{"compound": "a-In–Ga–Zn–O with cation ratio In:Ga:Zn = 4:1:1", "system": "O atom (bonded to 2 In and 1 Zn; 2.57 Å from the defect) at an O vacancy holding one H (charge +1; as H on metal; the missing O was bonded to 3 In; nearest metals In at 2.1 Å, In at 2.2 Å, In at 2.2 Å, In at 3.0 Å and In at 3.5 Å)", "method": "HSE06 on r2SCAN geometries", "remark": "such values missed their lab check; a learned potential made the glass", "electric quadrupole coupling constant C_Q of the O-17 nucleus [MHz]": 6.69}
{"compound": "Si", "system": "pair made of a substitutional C atom and a substitutional C atom, net spin moment: 0 μB for charge 0, 1 μB for charge -1", "method": "HISS", "remark": "the spin is unsure; may be a broken-symmetry spin state; the pair isn't bound at some charges; such values missed their lab check", "vertical transition energy for radiative electron capture, initial charge state 0 [eV]": 0.48, "vertical absorption energy for exciting an electron from the defect at charge -1 to the conduction band [eV]": 0.76, "vertical optical emission energy, defect to valence band, charge -1 before capture [eV]": 0.66, "vertical excitation energy from the VBM to the defect level, initial charge state 0 [eV]": 0.95}
{"compound": "Ga at the Σ5 (310)[001] symmetric tilt grain boundary in bcc Mo", "system": "substituting on the most compressed Mo site, one solute atom per 0.78 nm²", "method": "r2SCAN meta-GGA", "remark": "this method missed its lab check", "solute binding energy relative to a substitutional site in bulk Mo, negative if bound [eV]": 0.08}
{"compound": "Co(acac)2 adsorbed on Co/Si-terminated CoSi(100) precovered with 10.2 H per nm²", "system": "1.56 nm² cell, acac: acetylacetonate", "method": "rev-vdW-DF2", "remark": "this method missed its lab check on clean surfaces", "E_ads (negative if bound) [eV]": -1.66, "ΔΔE_ads vs. clean surface (positive = weaker binding) [eV]": 1.24}
{"compound": "HF* to F* + H* step over Si-terminated C54-TiSi₂(111) pre-covered by F at 15.4 per nm²", "system": "supercell area of 1.36 nm²", "method": "harmonic transition-state theory on optB88-vdW//rev-vdW-DF2", "remark": "the same calculation in rev-vdW-DF2 missed its lab check on clean surfaces' barriers; the surface itself rearranges; the layer rearranges into a lower form than its reference; the layer has a lower arrangement that the search missed; counts from the reactant's rearranged layer; may include a further rebuilding of the surface", "log10 of the forward rate coefficient in s⁻¹ at 200 °C": 7.2, "log10 of the forward rate coefficient in s⁻¹ at 300 °C": 8.0, "log10 of the forward rate coefficient in s⁻¹ at 400 °C": 8.6}
{"compound": "amorphous In-Ga-Zn oxide (In:Ga:Zn = 1:4:1)", "system": "Zn atom (bonded to 5 O; 3.44 Å from the defect) at an O vacancy holding one H (charge +1; as H on metal; the missing O was bonded to 2 Ga and 1 Zn; nearest metals Ga at 1.9 Å, Ga at 1.9 Å, Zn at 2.3 Å, Zn at 3.6 Å and Zn at 3.7 Å)", "method": "r2SCAN meta-GGA", "remark": "not checked against measurements; a learned potential made the glass; without the cell's charged background, about 0.2 eV higher per unit of positive charge; with the core hole its sign may differ", "initial-state Zn 1s core-level binding energy shift relative to the Zn average in the defect-free film [eV]": 0.17, "change in the atom's initial-state Zn 1s binding energy on introducing the defect [eV]": -0.02}
{"compound": "reaction Rh(C2H4)2(acac)* → Rh(CH3C(O)CHC(CH2)O)(C2H4)2* + H* on Rh(111) precovered with 5.1 C2H5 per nm²", "system": "1.57 nm² cell, acac: acetylacetonate", "method": "harmonic transition-state theory on r2SCAN+rVV10//rev-vdW-DF2", "remark": "the same calculation in rev-vdW-DF2 missed its lab check on clean surfaces' barriers; the barrier may be too high, as the path starts above the reactants' lowest state; the slab's lower magnetic state isn't used; may be too fast, as any rise to the separated fragments isn't counted", "log10 of the forward rate coefficient in s⁻¹ at 200 °C": -0.4, "log10 of the forward rate coefficient in s⁻¹ at 300 °C": 1.7, "log10 of the forward rate coefficient in s⁻¹ at 400 °C": 3.3, "log10 of the unblocked reaction probability per gas-surface encounter at 300 °C (no blocking by the layer)": -9.6}
{"compound": "GaAs", "space_group": "F4̄3m", "system": "Se substituting for As at the Ga core of the Lomer edge dislocation, Burgers vector 1/2⟨110⟩, line along ⟨110⟩, glide plane (001), core structure: 5/7 ring, one defect per 16.0 Å of line", "method": "r2SCAN meta-GGA", "remark": "this method missed its lab check in Si; the clean dislocation would itself be charged; includes the potential of a charged line, which depends on the cell; the crystal between the cell's cores is strongly sheared", "defect–dislocation binding energy for q = +1, positive for attraction [eV]": 0.83}